Simulation summary

V_PtV_Al in PtAl [#198] was studied in DFT (r2SCAN) (remark: not checked against measurements; a lower path may exist), where its migration volume ΔVm equals -0.8 Å³, its effective attempt frequency ν* from the Vineyard formula equals 21 THz and its absolute value of the saddle-point imaginary phonon frequency equals 2.2 THz.
an O vacancy with added N near the interface of HfO2 on Si(001) (0.3 Å into the amorphous HfO2 from interface 1, the upper (001) face of Si against HfO2) was studied in DFT (r2SCAN) (remark: one site in one model; the defect moves or rebonds away from this site; a nearby site is lower; not checked against measurements), where its binding energy Eb with respect to a free N atom (EF at Si mid-gap, Eb > 0 if bound) equals 7.08 eV and its dissociation energy to release a free N atom with the Fermi level at the CBM of Si (positive if bound) equals 7.46 eV.
Within rev-vdW-DF2, the elementary step AlH2(N(CH3)3)* → AlH(N(CH3)3)* + H* over the Cu(111) slab (remark: this method puts whole depositions too far uphill) is found to have a reaction energy at infinite separation of the adsorbed species of -0.01 eV.
CO2/a-Al2O3 with 7.2 surface OH groups per nm² (coverage 0.90 per nm², reacted: CHO3 (with OH from the surface, on Al)) was studied in r2SCAN+rVV10 (remark: not checked against measurements; one small patch, and a learned potential made the glass; the surface is metastable, as it has a lower form; other products may be lower), where its energy of reactive adsorption from the gas phase, negative for exothermic adsorption equals -0.72 eV.
Within DD-RSH-CAM, Br at a substitutional site (BrSi) in Si-I (remark: a charge may not be stable) is found to have a highest stable defect charge state of 2 e.
Within ωB97M-V/SMD//B3LYP-D4, the aqueous cleavage of the Si-N bond of Si(NHSiH3)(OH)2-NHSiH3 (a cluster model of silicon nitride) by F⁻ (3 further explicit waters, etchant at 1 mol/L, associative path) (remark: this method missed its lab check) is found to have a relative electronic energy of the pre-reactive complex (separated reactants set to zero) of -60.0 kJ/mol, an electronic energy of the first transition state (Si-F bond formation) relative to the separated reactants of -36.2 kJ/mol, a ΔE_elec of the first intermediate (adduct) vs. separated reactants of -59.7 kJ/mol, a second-step (H transfer) transition-state electronic energy relative to the reactants at infinite separation of -16.2 kJ/mol, an electronic energy of the second intermediate (adduct) relative to the isolated reactants of -22.8 kJ/mol and an electronic energy of transition state 3, where the silicon–nitrogen bond breaks and hydrogen is transferred, relative to infinitely separated reactants of -12.7 kJ/mol.
Within PBEsol + transition-state theory with r2SCAN vibrations, a Si self-interstitial (Si_{i}) in RhSi [#62] (remark: the same calculation in r2SCAN missed its lab check on diffusion in compounds; a lower path may exist) is found to have a log10 of the defect diffusion coefficient along the a axis in cm²/s at 300 °C of -15.1.
gaseous TiCl3Br (name: bromotrichlorotitanium) was studied in ωB97M-V//ωB97X-D3(BJ), where its vertical IE equals 11.11 eV.
Within rev-vdW-DF2//r2SCAN+rVV10, the reaction Hf(NMe2)4 → HfC8H24N4(H)* (in which the surface's O-H bond parts, with what it took from the surface in brackets; Hf(NMe2)4 = tetrakis(dimethylamido)hafnium) at a full inhibitor layer of aniline (bound by aniline + OH* → C6H6N* + H2O; 4.2 per nm²), less one molecule per cell, on a-HfO2 (6.7 OH/nm²) (A = 1.19 nm² per cell) (remark: not checked against measurements; one patch of a glass that a learned potential made) is found to have a reaction energy to the adsorbed products, relative to the separated reactants of -1.05 eV.
Within HSE06 on r2SCAN geometries, a Zn atom (bonded to 3 O and 1 H; to 4 O without the defect; 1.95 Å from the defect) at an O vacancy holding two H (charge 0; as two H on metals; the missing O was bonded to 1 In and 3 Zn; nearest metals Zn at 1.9 Å, Zn at 2.1 Å, Zn at 2.3 Å, In at 2.6 Å and Zn at 3.1 Å) in amorphous In-Ga-Zn oxide (In:Ga:Zn = 1:1:4) (remark: such values missed their lab check; a learned potential made the glass) is found to have a ⁶⁷Zn NMR quadrupolar coupling parameter C_Q of 37.9 MHz.
An interstitial Ta atom (Ta_{i}) in 2H-MoSe2 was studied in hybrid DFT (HSE06) (remark: a lower state may be missing; this method missed its lab check), where its lowest stable defect charge state equals -1 e.
a free-standing ZrO2 slab (parent phase: tetragonal P42/nmc, orientation: (112), cation layers: 8) (bare slab, Miller indices for a 3.6 × 3.6 × 5.2 Å cell) was studied in r2SCAN+rVV10 (remark: not checked against measurements), where its energy of the parent bulk crystal relative to the bulk monoclinic (P21/c) phase equals 60.9 meV per cation.
the dissociation of adsorbed CH3C(CH2)(CH3)N into adsorbed CH3C(CH2)CH3 and adsorbed N on the N-terminated (10-11) surface of ε-TaN was studied in rev-vdW-DF2 (remark: not checked against measurements), where its reaction energy at infinite separation of the adsorbed species equals -0.39 eV.
the third transition state in the aqueous cleavage of the Si-O bond of Si(OSiH3)2(CH3)-OSiH3 (a cluster model of a low-k organosilicate) by HF with H3PO4 (3 further explicit waters, etchant at 1 mol/L, its parts already together, associative path; at this point: Si-O breaks) was studied in B3LYP-D4/C-PCM, where its d(Si–O) for the bond to the leaving group equals 2.266 angstrom and its magnitude of the imaginary wavenumber equals 65 1/cm.
the reaction GeH(GeH3)⁺(g) → GeH(g) + GeH3⁺(g) was studied in ωB97M-V//ωB97X-D3(BJ) (remark: not checked against measurements), where its fragmentation energy at 0 K equals 2.01 eV.
An O atom (bonded to 3 Ga; 2.70 Å from the defect) at interstitial H (charge -1; as a hydroxyl; nearest metals Ga at 2.4 Å, Ga at 2.7 Å, Ga at 3.6 Å, Ga at 3.7 Å and Ga at 3.7 Å) in amorphous-phase Ga2O3 was studied in HSE06 on r2SCAN geometries (remark: such values missed their lab check; a learned potential made the glass; metals trap two of the electrons, and in HSE06 such forms are almost never as stable as charge +1), where its ¹⁷O quadrupole coupling constant (C_Q) equals 3.58 MHz.
Hf(NO3)4 adsorbed on OH-terminated a-WO3 (4.1 OH/nm²) as a model for tungsten native oxide (1.46 nm² surface unit cell, gas-phase pressure of 10 Pa) was studied in transition-state theory on optB88-vdW//r2SCAN+rVV10 (remark: not checked against measurements; one patch of a glass that a learned potential made), where its log10 of the equilibrium fractional coverage by the intact molecule at 250 °C, ignoring reactions equals -1.8.
Within DFT (r2SCAN), an Al dopant on an In site (AlIn) in c-In2O3 (6-coordinate In site, mean In–O bond length 2.19 Å, spin-only moments 1 μB (charge +1) and 0 μB (charge 0), charge 0 in a higher-lying local minimum) (remark: such energies were too low in their lab check) is found to have a vertical photoluminescence energy for electron capture at charge +1 of 0.56 eV.
Within hybrid DFT (HSE06), a vacancy–In defect pair (VO–InSn) in rutile SnO2 [#136] (ground-state structure at each charge state q) (remark: not checked against measurements) is found to have a lowest of the three principal elastic dipole components, charge +1, Fermi level pinned to the VBM (positive = lattice dilation) of -2.1 eV, a P2 (principal elastic dipole components ordered P1 ≤ P2 ≤ P3, positive = expansive), q = +1, EF = E_VBM of 8.2 eV and a largest principal value of the elastic dipole tensor in charge state +1 with the Fermi level at the VBM (positive for lattice expansion) of 11.9 eV.
CCH2CH2CCCHCHC* dissociation into CCH2CH2C* and CCHCHC* on Ru(0001) was studied in rev-vdW-DF2 (remark: this method missed its lab check), where its ETS − EIS, with the adsorbed reactant as initial state equals 0.73 eV.
Within optB88-vdW//rev-vdW-DF2, NH3 adsorbed on Co(0001) (in-plane cell area 0.85 nm²) (remark: not checked against measurements; at best metastable in rev-vdW-DF2) is found to have an average E_ads at 7.1 adsorbates/nm², negative for exothermic adsorption of -0.43 eV.
One HF molecule in Si42C10O64 model of amorphous silicon oxycarbide containing 9 at.% carbon and no hydrogen (deepest energy well in a single cell, centered 2.61 Å from the closest atom of the undisturbed matrix, with a closest contact of 1.69 Å between H and O) was studied in PBE0-D3(BJ) on r2SCAN+rVV10 geometries (remark: not checked against measurements; the glass is a bond-switching model; for the intact gas, which may also react with the glass), where its incorporation energy relative to the isolated gas species (negative if bound) equals -0.43 eV.
An interstitial Ni atom (Ni_{i}) in rhombohedral LiNbO3 [#161] (each chemical potential set to the energy per atom of the pure element) was studied in r2SCAN with HSE06 band edges (remark: a lower state may be missing; not checked against measurements), where its defect formation enthalpy with the Fermi energy at midgap equals -0.38 eV and its defect charge state q (EF at midgap) equals 2 e.
B substituting for Si at the Σ3 (112)[1-10] symmetric tilt grain boundary in fluorite CoSi2 (0.96 solute atoms per nm²) was studied in LAK + Landauer transport (remark: the same calculation in r2SCAN missed its lab check on pure metals' clean boundaries; may not be converged), where its ΔγGB (specific resistance change from the clean GB) equals 0.070 fΩ m², its specific resistance (resistance × area) equals 1.87 fΩ m², its 1 − T̄ (T̄ = mean electron transmission probability) equals 60.1 % and its area-normalized Landauer conductance equals 0.3211 ×10¹⁵ S/m².